At the HSE level, Ge<sub>C</sub> in 4H-silicon carbide (polytype 4H, h site of the C sublattice, defect charge +1, spin moment 1 μ<sub>B</sub>) (remark: rough, as its electronic state depends on the k-points) shows a d(Ge–Si) to the closest Si atom of 2.18 Å, a 2nd shortest Ge-Si interatomic distance around Ge of 2.19 Å and a germanium–silicon separation for the 3rd to 4th closest neighbouring silicon atoms of 2.20 Å.